First-principles data

At the DFT-r2SCAN level, KIn3 (space group #119) shows a formation energy from the elements of -0.21 eV/atom.